DFT results

- bare Ru(0001), C atom (in C8H10O2Ru; bonded to O and Ru, and to 3 Ru of the surface; one of 2 alike) of the adsorbed product of the step Ru(dmbd)(CO)3 → Ru(dmbd)(CO)2* + CO* (dmbd = 2,3-dimethylbutadiene), coverage 0.99 per nm²: RPBE ΔSCF on r2SCAN+rVV10 geometries (remark: not checked against measurements; the product may have lower forms) C 1s XPS chemical shift vs. C bonded to O and Ru in the free Ru(dmbd)(CO)3 molecule, corrected by adding the bare surface's work function -2.65 eV
- a-InGaZnO (In:Ga:Zn = 10:1:1), In atom (bonded to 5 O; to 6 O without the defect; 2.33 Å from the defect) at an O vacancy holding one H (charge +1; as H on metal; the missing O was bonded to 3 In; nearest metals In at 2.0 Å, In at 2.3 Å, In at 2.4 Å, In at 3.1 Å and In at 3.6 Å): r2SCAN meta-GGA (remark: such values missed their lab check, which had only other elements; a learned potential made the glass) ¹¹⁵In quadrupole coupling C_Q (eQV_zz/h) 347 MHz, η (EFG) 0.30
- silicon (100) surface in the 2×1 reconstruction with one fluorine atom bonded to each dimer atom, N atom (in N2, which has no bond to the surface; bonded to N; one of 2 alike) of reacted N2O (split into N2 (with no bond to the surface) and O (on Si)), coverage 0.85 per nm²: r2SCAN ΔSCF on r2SCAN+rVV10 geometries (remark: not checked against measurements; other products may be lower) ΔBE_initial(N 1s) vs N bonded to N in gas-phase N2O 0.70 eV
- a-InGaZnO (In:Ga:Zn = 1:2:1), O atom (bonded to 2 Ga and 1 Zn; to 2 Ga and 2 Zn without the defect; 3.03 Å from the defect) at an O vacancy (charge 0; the missing O was bonded to 1 In, 2 Ga and 1 Zn; nearest metals In at 1.4 Å, Ga at 1.8 Å, Zn at 2.5 Å, Ga at 2.5 Å and Ga at 3.5 Å): r2SCAN meta-GGA (remark: not checked against measurements; a learned potential made the glass; with the core hole its sign may differ) O 1s binding energy shift in the initial-state approximation, relative to the O mean in the pristine film -0.05 eV, initial-state O 1s core-level binding energy shift relative to the same atom in the defect-free structure -0.06 eV
- 2H-MoTe2 (P63/mmc), interstitial B: HSE06 hybrid DFT (remark: a lower state may be missing; a charge may not be stable; this method missed its lab check) (0/1+) defect level above the top of the valence band 0.55 eV, donor ionization energy (0/1+) 0.66 eV, acceptor ionization energy (1-/0) 0.74 eV, (1-/0) defect level below the bottom of the conduction band 0.47 eV
- aqueous conversion of [WO3F(OH)]²⁻ (distorted trigonal bipyramidal, singlet) to [WO2F(OH)3]²⁻ (octahedral, singlet), balanced by liquid water: PBE0-D3(BJ)/SMD//B3LYP-D4 with no outer waters (remark: not checked against measurements) standard-state Gibbs free energy change (25 °C) 21.6 kJ mol⁻¹
- EtI adsorbed on amorphous Si2N2O with 1.7 NH2, 3.4 OH and 3.4 NH per nm², coverage 0.85 per nm², intact: HSE06-D3//r2SCAN+rVV10 (remark: not checked against measurements; one small patch, and a learned potential made the glass; the surface is metastable, as it has a lower form) adsorption energy E_ads (negative = exothermic) -0.65 eV
- hydroxylated monoclinic HfO2(001), with 7.6 bridging OH per nm², after replacing 1.9 OH per nm² by Br, 1.05 nm² cell: HSE06//r2SCAN+rVV10 change in vacuum level on surface modification, aligned to the potential in the slab interior 0.50 eV
- porous organosilicate glass (SiCOH) with two methyl groups to three Si: r2SCAN on r2SCAN+rVV10 cells (remark: the glass is a bond-switching model) static dielectric constant 2.59, electronic dielectric constant 1.85
- gaseous Mn(OH)⁺, cation of: hydroxomanganese: ωB97M-V//ωB97X-D3(BJ) ground-state 2S + 1 value 6
- bare Cu(111), reaction Hf(OtBu)4 → C16H35HfO4* + H* (by C-H scission; Hf(OtBu)4 = tetrakis(tert-butoxo)hafnium), 1.48 nm² cell: r2SCAN+rVV10 partial charge of the reacting Cu atom at the transition state from Bader analysis 0.17 e, partial charge of the reacting C atom at the transition state from Bader analysis -0.18 e, partial charge of the reacting H atom at the transition state from Bader analysis -0.12 e
- InN (indium nitride) (P63mc, hexagonal), Bi substituting for N at an IDB*-type inversion domain boundary on (10-10), charge 0: r2SCAN meta-GGA (remark: not checked against measurements) ΔE_seg (site adjacent to the fault plane, nearest position, negative = segregation favored) 0.103 eV, minimum segregation energy among sites near the fault, negative if attractive -0.030 eV
- Rh–Tl pair (neutral atoms, isolated), lowest electronic state found, spin-unrestricted: scalar-relativistic r2SCAN net number of unpaired spins at a separation of 1 Å 2, net number of unpaired spins at a separation of 1.2 Å 2, net number of unpaired spins at a separation of 1.3 Å 0.00, net number of unpaired spins at a separation of 1.4 Å 0.00, net number of unpaired spins at a separation of 1.5 Å 0.00, net number of unpaired spins at a separation of 1.6 Å 0.00
- gas-phase protonolysis TS for Zn(C2H5)2 + CH3OH → Zn(C2H5)(CH3O) + C2H6, singlet path: ωB97X-D3(BJ) H-C distance (forming bond) 1.44 angstrom, Mayer's bond order for the nascent hydrogen-carbon bond 0.43
- polar orthorhombic (Pca21) ZrO2 with Ti on 12.5% of the cation sites, stress-free, one quasi-random Zr28Ti4O64 cell, single domain, axis 1 the long one and 3 along the polarization as counted from fluorite: DFT-LDA (remark: not checked against measurements; uncertain, as one strain is very soft) piezo coefficient d33 -3.8 pm/V, piezo coefficient d31 -4.0 pm/V, piezo coefficient d32 -3.1 pm/V, piezo coefficient d15 -4.9 pm/V, piezo coefficient d24 10.7 pm/V
- a-InGaZnO (In:Ga:Zn = 4:2:3), Zn atom (bonded to 5 O at 1.90 to 2.37 Å), defect-free, quenched sample 6: r2SCAN with semicore states (remark: such values missed their lab check; a learned potential made the glass) ⁶⁷Zn quadrupolar coupling constant C_Q -26.3 MHz
- hydroxylated monoclinic ZrO2(-111), with 4.5 bridging OH per nm², tricarbonyl(trimethylenemethane)ruthenium adsorbed on a full inhibitor layer of bis(dimethylamino)dimethylsilane (bound by SiMe2(NMe2)2 + H* → SiC4H12N* + C2H7N; 2.3 per nm²), less one molecule per cell,, 1.33 nm² cell: transition-state theory on rev-vdW-DF2//r2SCAN+rVV10 (remark: not checked against measurements; with estimated vibrations) Arrhenius activation energy of molecular desorption at 250 °C 0.75 eV, log10 of the molecular desorption rate constant in s⁻¹ at 150 °C 8.2, log10 of the molecular desorption rate constant in s⁻¹ at 250 °C 10.0, log10 of the molecular desorption rate constant in s⁻¹ at 350 °C 11.1
- addition reaction WO2Cl2 + Si2H6 → WO(SiH3O)(SiH3)Cl2 in the gas phase: CCSD(T)//ωB97X-D3(BJ) (remark: not checked against measurements) ΔrH(298 K) -60.0 kJ mol⁻¹
- one Zn atom on a free-standing octahedral (1T) HfS2 monolayer missing one S atom from its upper face, where it lands from above: r2SCAN+rVV10 (remark: this method missed its lab check) z coordinate relative to the sheet's mid-plane 1.77 angstrom
- Si-terminated IrSi(011) slab (axes b < a < c) carrying adsorbed CO2: optB88-vdW//rev-vdW-DF2 (remark: the same calculation in rev-vdW-DF2 missed its lab check on binding energies) adsorption free energy in the harmonic approximation at 200 °C and 10 Pa 0.23 eV, adsorption free energy in the harmonic approximation at 300 °C and 10 Pa 0.48 eV, adsorption free energy in the harmonic approximation at 400 °C and 10 Pa 0.72 eV
- B–Mo pair (neutral atoms, isolated), lowest electronic state found, spin-unrestricted: scalar-relativistic r2SCAN net number of unpaired spins at a separation of 0.9 Å 3, net number of unpaired spins at a separation of 1 Å 3, net number of unpaired spins at a separation of 1.1 Å 3, net number of unpaired spins at a separation of 1.2 Å 3, net number of unpaired spins at a separation of 1.3 Å 1, net number of unpaired spins at a separation of 1.4 Å 1
- 3-layer stack of BN in Ab Ca Ab stacking, sites lettered from the bottom, anions in capitals, doped by two symmetric gates, carriers at 300 K, atoms held fixed: rev-vdW-DF2 (remark: not checked against measurements) fraction of holes in layer 1 from the bottom at p = 0.3×10¹³ cm⁻² 0.14, fraction of holes in layer 2 from the bottom at p = 0.3×10¹³ cm⁻² 0.72, fraction of holes in layer 3 from the bottom at p = 0.3×10¹³ cm⁻² 0.14
- a-TiO2 slab with 4.1 surface OH per nm², reaction AcOH → OAc* + H* (by O-H scission; AcOH = acetic acid), 1.46 nm² cell: optB88-vdW//r2SCAN+rVV10 (remark: r2SCAN+rVV10 missed its lab check on barriers; one patch of a glass that a learned potential made) activation barrier relative to the adsorbed state 0.23 eV, transition-state energy relative to the separated reactants -1.05 eV
- reaction of [BF2(OH)-OH]⁻ with HF in water that breaks the B-O bond of the anion, 3 further explicit waters, etchant at 1 mol/L, dissociative path: PBE0-D3(BJ)/SMD//B3LYP-D4 (remark: this method missed its lab check; no saddle was found, so a constrained structure stands in for it) Gibbs energy of the first transition state relative to the separated reactants (B-O breaks, 25 °C) 52.4 kJ/mol, free energy of the second transition state (formation of the B–F bond) relative to the isolated reactants at 25 °C 60.9 kJ mol⁻¹
- IrCl2Br⁻ formation by electron attachment to gas-phase IrCl3Br with loss of a neutral chlorine atom: CCSD(T)//ωB97X-D3(BJ) (remark: not checked against measurements; a ground state's spin is unsure) thermodynamic energy threshold E_thr at 0 K -1.34 eV
- β-silicon nitride, Si_{N}–H_{i} center, charge +1, spin 1/2, on the N site with 3 Si at a mean 1.74 Å, about Cs symmetry, nucleus: H with 1 Si at 1.47 Å, part of the defect, 1.47 Å from the atom with the most spin: DD-PBE0 on HSE06 geometries (remark: this charge is never the stable one) isotropic ¹H HFCC a_iso -14.8 MHz, ¹H dipolar hyperfine coupling T (A∥ = a_iso + 2T) 3.78 MHz, local spin population from Voronoi analysis 0.002 electrons
- SrTiO3 with the perovskite structure, (111) film at +1% biaxial strain, space group Cc, pseudocubic axes a ≤ b ≤ c, single domain at 0 K and fixed strain: r2SCAN+rVV10 with PBEsol's Born charges and ε∞ (remark: this method missed its lab check; a very soft mode makes the permittivity uncertain normal to the film; functionals disagree over twofold along one direction; functionals disagree on how polar it is; the cell is polar, so this may be a frozen ferroelectric's response; omits the quantum motion that keeps real SrTiO3 non-polar) lowest eigenvalue of ε(0) 122, median eigenvalue of the static permittivity tensor εs 210, largest principal static dielectric constant 510
- B-Nb2O5 (C2/c), interstitial H: HSE06 hybrid DFT (remark: a lower state may be missing; a further charge may be stable; not checked against measurements) highest stable charge state 1 e, lowest stable net charge 0.00 e
- Er-doped wurtzite GaN with Er on 4.17% of cation sites, stress-free, one quasi-random Ga46Er2N48 cell: HSE06 hybrid DFT (remark: the same calculation in r2SCAN+rVV10 missed its lab check) ion-clamped dielectric constant perpendicular to c 5.16, optical dielectric constant along the c-axis 5.29
- amorphous Al2O3 capacitor with Mo(110) electrodes and 6.2 excess O atoms per nm², O atom (bonded to 1 Si at 1.64 Å and 2 Al at 1.82 to 1.95 Å; bonded to the added Si; 3.9 Å into the amorphous Al2O3 from the electrode's outer plane) at Si on Al's site (2.9 Å into the amorphous Al2O3 from the electrode's outer plane) in a stack: PBEsol ΔSCF on r2SCAN geometries (remark: atoms' shifts narrowly missed their lab check; one small model of the interface; the stack has a lower, rebuilt form; includes a wider rearrangement of the stack) ΔBE (O 1s, same atom, with defect minus without) 1.69 eV, O 1s ΔBE, initial-state part (with defect minus without, same atom) 1.60 eV, final-state contribution to the O 1s core-level shift relative to the same atom without the defect 0.09 eV
- AgTaO3 (silver tantalate) (R-3c, rhombohedral): DD-PBE0 on r2SCAN+rVV10 geometries computed band-gap energy 3.23 eV
- MoO2Cl2* → MoOCl2* + O* on the Mo/N-terminated β-Mo2N(001) surface: r2SCAN+rVV10//rev-vdW-DF2 (remark: this method puts whole depositions too far uphill) energy of reaction with all species adsorbed separately 1.22 eV